Li2SiTeSe2 in Cmc21, (100) surface, against: water
functional: HSE06, as a correction to r2SCAN+rVV10
ionization energy I from DFT-HSE06: 5.90 eV
E_vac − EC (HSE06): 3.07 eV

Li2SnO3 in P3112
functional: G0W0 with spin-orbit coupling
theoretical VBM–CBM gap: 5.0 eV

CsY2Te3 in P63/mmc
functional: r2SCAN+rVV10
formation enthalpy: -1.6 eV per atom

Ba2CuInO3Te in P4/nmm, (102) surface
functional: r2SCAN
surface energy: 0.6 J/m2

Pb8Tc2O11 in P4/nnc
functional: r2SCAN
site magnetic moment (max.): 1.85 μ_B
magnetization: 0.00 T
magnetic energy difference ΔE = E_other − EFM (lowest-energy other order): -125 meV per magnetic atom

AgAl5Se4S4 in F-43m
functional: HSE06
cell volume per atom: 20 Å³ per atom

BaHfZrOs3PtAl2 in Pmmn
functional: r2SCAN
formation enthalpy: -0.7 eV per atom

RhPtSiAs in Pmn21, interstitial H
functional: r2SCAN
single-atom hydrogen binding energy in the host: -1.20 eV
V(host + one H atom) − V(host): 4.7 Å³
change in the cell's net magnetic moment due to a single hydrogen interstitial: 0.00 μ_B

GaSnTaO6 in Pbcn, (131) surface plane
functional: r2SCAN
surface energy: 1.4 J/m2

Ba9MnSn8Ge9 in R3m
functional: HSE06
theoretical VBM–CBM gap: 0.1 eV

PdHf7O16 in C2/c, (11-2) surface plane
functional: r2SCAN
surface energy: 1.5 J/m2

Rb2TeO3 in P21/c
functional: r2SCAN+rVV10
ρ: 4.48 g/cm3
formation energy with respect to competing phases: -98 meV per atom
cohesive energy per atom: 3.76 eV per atom